DFT results

Ge dangling bond bonded to two Si atoms and one Ge atom near the interface between SiO₂ and fully relaxed Si₀.₇₅Ge₀.₂₅(001), 1.4 Å into the Si0.75Ge0.25 from interface 1, total charge +1, reaction: Ge-H + H in a bond of the channel → bare Ge + H2 by HSE06 + transition-state theory with a kT/h prefactor (remark: one path at one site in one model; this method missed its lab check) → log10 of the backward rate constant in s⁻¹, including ZPE correction, at 125 °C 3.2, log10 of the backward rate constant in s⁻¹, including ZPE correction, at 400 °C 7.4
As_2O≡Ga• near Al₂O₃ on cation-terminated In₀.₅Ga₀.₅As(001), 0.5 Å into the In0.5Ga0.5As from interface 1, the upper cation-terminated (001) face of In0.5Ga0.5As against Al2O3, total charge 0, reaction: among the atoms of Ga• + HCl, a step that breaks As-In, In-O, O-Al and Cl-H and forms In-O, In-Cl, Ga-H and Al-O by r2SCAN + transition-state theory with a kT/h prefactor (remark: one path at one site in one model; a more direct path may be much lower; an end point may not be fully relaxed; not checked against measurements) → log10 of the backward rate constant in s⁻¹, including ZPE correction, at 125 °C 7.3, log10 of the backward rate constant in s⁻¹, including ZPE correction, at 400 °C 9.8
dangling bond on an N atom bonded to two Si, near the Si₃N₄–Si(001) interface, 3.0 Å into the amorphous Si3N4 from interface 1, total charge 0, reaction: N-H + H′2 → N-H′ + HH′ by HISS + transition-state theory with a kT/h prefactor (remark: one path at one site in one model; the products have a lower arrangement; not checked against measurements) → log10 of the backward rate constant in s⁻¹, including ZPE correction, at 125 °C -9.0, log10 of the backward rate constant in s⁻¹, including ZPE correction, at 400 °C 0.2